HSE run on La₈Bi₃Te₄Se in R-3m, No. 166, Se_Te⁰ (site 1 of 2), 32 atoms per supercell, pure elements as reference (remark: doubtful: it includes the strain energy of another functional's geometry) finished: defect formation enthalpy ΔH_f = -0.2 eV
LDA run on Hf₃Zr₃IrSb₂ in P31m, No. 157, Zr_Hf⁰, 27 atoms per supercell, pure elements as reference (remark: doubtful: it includes the strain energy of another functional's geometry) finished: defect formation enthalpy ΔH_f = -0.1 eV